Zn<sub>6</sub>Pt<sub>2</sub>Rh (C2/m, No. 12) was studied in DFT (r2SCAN), where its mean atoms-in-molecules (AIM) basin volume for Rh equals 16.2 Å³, its mean atoms-in-molecules (AIM) basin volume for Pt equals 19.7 Å³ and its mean atoms-in-molecules (AIM) basin volume for Zn equals 11.7 Å³.
Ti6GaSb (Pm-3) was studied in DFT (r2SCAN), where its mean atoms-in-molecules (AIM) basin volume for Ti equals 14.1 Å³, its mean atoms-in-molecules (AIM) basin volume for Ga equals 23.7 Å³ and its mean atoms-in-molecules (AIM) basin volume for Sb equals 28.0 Å³.
Ag15InGa4 (P4/mmm) was studied in DFT (r2SCAN), where its average interband ε₂ between 800 and 2500 nm equals 27.
Within DFT (r2SCAN), Rb<sub>2</sub>NbI<sub>6</sub>O<sub>18</sub> (R-3, No. 148) is found to have a Rb 4p orbital occupancy per atom of 6.0, a DOS-weighted average of E − E<sub>VBM</sub> over occupied Rb 4p states of -11.05 eV, a Nb 4d orbital occupancy per atom of 2.7, a DOS-weighted average of E − E<sub>VBM</sub> over occupied Nb 4d states of -5.19 eV, an I 5p orbital occupancy per atom of 2.1 and a DOS-weighted average of E − E<sub>VBM</sub> over occupied I 5p states of -7.75 eV.
Pt<sub>5</sub>IrZr<sub>2</sub> (Pbam, No. 55) was studied in DFT (r2SCAN), where its CIELAB lightness L* equals 78, its a* value equals 0.00, its CIELAB b* equals -4 and its metric chroma C*<sub>ab</sub> equals 4.
Zn<sub>9</sub>Ru<sub>2</sub>Ca<sub>3</sub> (Immm, No. 71) was studied in DFT (r2SCAN), where its optical reflectivity R at 450 nm equals 59 %, its optical reflectivity R at 550 nm equals 59 %, its optical reflectivity R at 633 nm equals 61 % and its optical reflectivity R at 650 nm equals 62 %.
Within DFT (r2SCAN), Zn<sub>2</sub>Au<sub>2</sub>Cu<sub>2</sub>Pd (C2/m, No. 12) is found to have an interband ε<sub>2</sub> at 0.5 eV of 69, an interband ε<sub>2</sub> at 0.75 eV of 33, an interband ε<sub>2</sub> at 1 eV of 18, an interband ε<sub>2</sub> at 1.25 eV of 15, an interband ε<sub>2</sub> at 1.5 eV of 13 and an interband ε<sub>2</sub> at 2 eV of 7.8.
Within DFT (r2SCAN), Pd<sub>6</sub>Y<sub>5</sub>Ca (Immm, No. 71) is found to have an optical dielectric constant (real part, 633 nm) of -8.0 and an absorptive part ε<sub>2</sub> of the complex permittivity for 633 nm light of 9.1.
Within DFT (r2SCAN), OsCeSi (P4/nmm, No. 129) is found to have an optical reflectivity R at 450 nm of 44 %, an optical reflectivity R at 550 nm of 41 %, an optical reflectivity R at 633 nm of 46 % and an optical reflectivity R at 650 nm of 47 %.
Within r2SCAN+U shifted to the HSE06 gap, KNi<sub>3</sub>P<sub>3</sub>O<sub>11</sub> (P2<sub>1</sub>/c, No. 14) is found to have a refractive index at 589 nm in a direction 5° from the a axis of 1.71, a principal refractive index at 589 nm (axis nearly normal to the ab plane) of 1.72 and a b-axis refractive index at 589 nm of 1.74.
Within DFT (r2SCAN), BeTh<sub>2</sub>SiC (P2<sub>1</sub>/m, No. 11) is found to have a mean atoms-in-molecules (AIM) basin volume for Th of 23.2 Å³, a mean atoms-in-molecules (AIM) basin volume for Be of 3.9 Å³, a mean atoms-in-molecules (AIM) basin volume for Si of 30.5 Å³ and a mean atoms-in-molecules (AIM) basin volume for C of 17.6 Å³.
Within r2SCAN+rVV10, CeP2O6F2 (P-3m1) is found to have a splitting of the top two valence bands of 0.46 eV.
Sm-type dysprosium was studied in DFT (r2SCAN), where its bulk modulus B equals 41 GPa. Measurements on Dy (P63/mmc) find a bulk modulus of 38.4 GPa.
In<sub>2</sub>Zn<sub>2</sub>CsF<sub>7</sub> (R32, No. 155) was studied in DFT (r2SCAN), where its hole effective mass m<sub>h</sub>* in the (001) plane equals 0.54 m0 and its hole effective mass along the c axis equals 1.9 m0.
IrCa<sub>2</sub>SrO<sub>5</sub> (Immm, No. 71) was studied in DFT (r2SCAN), where its size of the Ca NMR quadrupolar coupling C<sub>Q</sub> equals 1.85 MHz and its maximum calcium nuclear quadrupole resonance (NQR) frequency equals 0.367 MHz.
Within r2SCAN+rVV10, Ce3ScO4Br4 (Amm2) is found to have an electron DOS effective mass of 4.9 m0, an effective density of states for electrons at T = 300 K of 2.7e+20 cm^-3, an energy separation to the next conduction band of the same spin of 0.00 eV, an effective hole mass for density of states calculations of 27 m0, a N<sub>v</sub> at 300 K of 3.5e+21 cm^-3 and a spacing between the uppermost valence band and the next one of like spin of 0.00 eV.
Cr<sub>2</sub>ZnBaO<sub>8</sub> (R-3, No. 148) was studied in DFT (r2SCAN), where its Ba 5p orbital occupancy per atom equals 5.9, its DOS-weighted average of E − E<sub>VBM</sub> over occupied Ba 5p states equals -10.36 eV, its Zn 3d orbital occupancy per atom equals 9.9, its DOS-weighted average of E − E<sub>VBM</sub> over occupied Zn 3d states equals -3.91 eV, its Cr 3d orbital occupancy per atom equals 3.9 and its DOS-weighted average of E − E<sub>VBM</sub> over occupied Cr 3d states equals -3.63 eV.
Within hybrid DFT (HSE06), IrYSr<sub>3</sub>O<sub>6</sub> (R-3c, No. 167) is found to have a calculated min. direct gap of 3.91 eV, a calculated energy gap including spin-orbit interaction of 3.68 eV and a calculated direct band gap with SOC of 3.75 eV.
Fe<sub>2</sub>CuCsI<sub>8</sub> (C2/m, No. 12) was studied in r2SCAN+U+rVV10, where its shortest Fe–I distance equals 2.56 Å, its shortest Cu–I distance equals 2.69 Å and its shortest Cs–I distance equals 3.84 Å.
Within DFT (r2SCAN), IrNiFeTa (Pmmm, No. 47) is found to have a mean atoms-in-molecules (AIM) basin volume for Ta of 12.4 Å³, a mean atoms-in-molecules (AIM) basin volume for Fe of 11.0 Å³, a mean atoms-in-molecules (AIM) basin volume for Ni of 11.6 Å³ and a mean atoms-in-molecules (AIM) basin volume for Ir of 18.3 Å³.
PrH<sub>2</sub>Cl (R-3m, No. 166) was studied in r2SCAN+rVV10, where its average electron effective mass equals 1.20 m0.
Within DFT (r2SCAN), the 119Sn Mössbauer spectrum of Sn<sub>2</sub>GaPd<sub>4</sub>Sr (R-3m, No. 166) is found to have a tin isomer shift referenced to SnO<sub>2</sub> or CaSnO<sub>3</sub> of 1.76 mm/s, a quadrupole splitting (QS) at the Sn site of -0.78 mm/s, a principal EFG component V<sub>zz</sub> at the Sn site of 9.38 ×10²¹ V/m² and a (V<sub>xx</sub> − V<sub>yy</sub>)/V<sub>zz</sub> at the Sn site of 0.00.
Pt<sub>3</sub>HfSc<sub>2</sub>Ge<sub>3</sub> (Amm2, No. 38) was studied in DFT (r2SCAN), where its absorption cross section per unit volume of a small sphere in water from 400 to 700 nm equals 13 μm²/μm³ and its absorption cross section per unit volume of a small sphere in water from 700 to 1350 nm equals 5.8 μm²/μm³.
GaPt<sub>2</sub>Ge (Pmmn, No. 59) was studied in DFT (r2SCAN), where its optical dielectric constant (real part, 633 nm) equals -9.3 and its absorptive part ε<sub>2</sub> of the complex permittivity for 633 nm light equals 14.
Rb<sub>3</sub>PS<sub>4</sub> (rubidium tetrathiophosphate) (Pnma, No. 62) was studied in r2SCAN+rVV10, where its average electron effective mass equals 1.30 m0.
Within DFT (r2SCAN), NpBiNa<sub>2</sub>O<sub>6</sub> (P2<sub>1</sub>/c, No. 14) is found to have a calculated direct band gap with SOC of 0.36 eV.
Within DFT (r2SCAN), Hf<sub>4</sub>BSe<sub>5</sub> (C2/m, No. 12) is found to have a ρλ along the worst axis of 62.3 ×10⁻¹⁶ Ω m².
Within DFT (r2SCAN), AuPd<sub>14</sub>Zr (P4/mmm, No. 123) is found to have a plasma frequency of 4.31 eV, a root-mean-square Fermi velocity of 3.37 ×10⁵ m/s, a ρ<sub>0</sub> × λ of 10.7 ×10⁻¹⁶ Ω m², a min. plasma freq. of 3.74 eV, a maximum plasma frequency of 4.57 eV and a ρλ product along the best axis of 9.87 ×10⁻¹⁶ Ω m².
Within DFT (r2SCAN), Ag3Mg(AsO4)2 (P1) is found to have a net magnetization of 0.1 Bohr magnetons per atom.
Within r2SCAN+rVV10, ThBaBr<sub>6</sub> (Pmma, No. 51) is found to have a ⟨q<sub>Bader</sub>⟩(Ba) of 1.55 e, a ⟨q<sub>Bader</sub>⟩(Th) of 2.49 e and a ⟨q<sub>Bader</sub>⟩(Br) of -0.67 e.
PtPd<sub>5</sub>Ti<sub>6</sub> (Cmmm, No. 65) was studied in DFT (r2SCAN), where its ⟨q<sub>Bader</sub>⟩(Ti) equals 1.29 e, its ⟨q<sub>Bader</sub>⟩(Pd) equals -1.21 e and its ⟨q<sub>Bader</sub>⟩(Pt) equals -1.70 e.
Within r2SCAN+rVV10, ThAsTe (P4/nmm, No. 129) is found to have a ⟨q<sub>Bader</sub>⟩(Th) of 1.95 e, a ⟨q<sub>Bader</sub>⟩(As) of -0.88 e and a ⟨q<sub>Bader</sub>⟩(Te) of -1.07 e.